Task: estimate the r²SCAN result for orthorhombic Lu<sub>2</sub>Ba<sub>2</sub>O<sub>5</sub> (space group Ima2, orthorhombic).
Answer: electron DOS mass m<sub>de</sub> 0.54 mₑ, N<sub>c</sub> at 300 K 1e+19 cm^-3, energy separation to the next conduction band 1.38 eV, hole mass 1.1 mₑ, m<sub>h</sub>* (DOS) 2.4 mₑ and effective density of states in the valence band at 300 K 9.2e+19 cm^-3

Task: estimate the r²SCAN result for Ca3InSn2 (space group P4/mmm).
Answer: ρλ figure of merit along the worst transport axis 29.1 ×10⁻¹⁶ Ω m²